Pt$_{4}$B (R-3m, #166); HSE06; average DOS within approximately ±0.2 eV of the Fermi level: 0.451 states/eV per atom
Fe$_{4}$NbTi (F-43m, #216), cobalt at the iron position (CoFe), 1 in 16; LDA (remark: doubtful: the result may owe much to the strain of another method's geometry); total spin magnetic moment of the cell: 16.7 Bohr magnetons; largest atomic spin magnetic moment: 1.309 Bohr magnetons
ZrAg$_{2}$RbCsTe$_{4}$ (P2, #3), bismuth at the tellurium position (BiTe) (site 1 of 2), 1 in 16; HSE06; substitution energy: 2.09 eV
ZrTe (P-6m2), V substituting for Zr, 1 in 18; r²SCAN+rVV10; substitution energy: 2.20 eV
Ti6MoW3Rh2 (I4mm); LDA (remark: doubtful: it includes the strain energy of another functional's geometry); energy relative to the composition-weighted average of Ti$_{3}$Mo$_{2}$Rh and Ti$_{3}$W$_{2}$Rh in their P4/mmm forms: 1.216 meV/atom
Mo4WAl (C2/m); r2SCAN; atomic volume: 15.5 Å³/atom
TaTlSe$_{3}$(001) surface (Pnma, #62), 14.7 Å film; r2SCAN; IP: 5.32 eV
YK$_{3}$Cl$_{6}$ (R-3, #148); PBEsol0; theoretical largest energy gap near the Fermi level: 7.397 eV; theoretical occupied-unoccupied gap: 7.397 eV
SrSnTeO6 (P312), (11-20) surface, 8.0 Å film; rVV10; theoretical lowest direct bandgap: 1.676 eV
NiPtZr$_{2}$Ge$_{4}$ (Pm, #6), neutral platinum antisite on the nickel site (PtNi), 32-atom cell; HSE06; average DOS within approximately ±0.4 eV of the Fermi level: 0.335 states/eV per atom
SnAg$_{2}$STe$_{2}$(100) surface (Cmc2$_{1}$, #36), 13.2 Å film; HSE06; E$_{surf}$: 0.08 J m-2
Y2Zn2Al (P4/mbm); PET-MAD-S 1.6 (machine-learned potential); enthalpy of formation: -0.46 eV/atom
NiAg2Cu2Ir2 (Cm); r2SCAN; average distance between Cu and its 12 nearest neighbours: 2.692 angstrom; average distance between Ir and its 12 nearest neighbours: 2.694 angstrom
Al$_{3}$Cu$_{2}$Y (P6/mmm, #191), mercury at the aluminum position (HgAl), 1 in 18; LDA; average DOS within approximately ±0.4 eV of the Fermi level: 0.271 states/eV per atom
Be2HgZnS4 (Cm, no. 8); r2SCAN; atomic volume: 18.3 Å³/atom
FeCo5Pd2 (P3m1); MACE-MPA-0 (machine-learned potential) (remark: without LO-TO splitting); highest phonon wavenumber at q = 0 (without LO–TO splitting): 244 1/cm